When In impurity in cubic zirconium mononitride (Fm-3m) (Δμi ≤ 0 and vacancy E_f ≥ 0 as the only bounds on the rich limits, no limits from other compounds) is calculated with RPBE on r²SCAN geometries (remark: the same calculation in r2SCAN missed its lab check), the equilibrium Ea for N-vacancy-assisted diffusion from the ground-state site, Zr-rich is 4.99 eV and the activation energy for N-vacancy-mediated diffusion at equilibrium under N-rich conditions, referenced to the most stable site is 10.90 eV. When Ir impurity in hexagonal tantalum mononitride (P-6m2) (Δμi ≤ 0 and vacancy E_f ≥ 0 as the only bounds on the rich limits, no limits from other compounds) is calculated with optB86b-vdW on r²SCAN geometries (remark: the same calculation in r2SCAN missed its lab check), the equilibrium Ea for N-vacancy-assisted diffusion from the ground-state site, Ta-rich is 7.59 eV and the activation energy for N-vacancy-mediated diffusion at equilibrium under N-rich conditions, referenced to the most stable site is 15.60 eV. When Ag impurity in hexagonal niobium mononitride (P-6m2) (Δμi ≤ 0 and vacancy E_f ≥ 0 as the only bounds on the rich limits, no limits from other compounds) is calculated with PBEsol on r²SCAN geometries (remark: the same calculation in r2SCAN missed its lab check; this route is in doubt), the equilibrium Ea for N-vacancy-assisted diffusion from the ground-state site, Nb-rich is 7.87 eV and the activation energy for N-vacancy-mediated diffusion at equilibrium under N-rich conditions, referenced to the most stable site is 15.86 eV.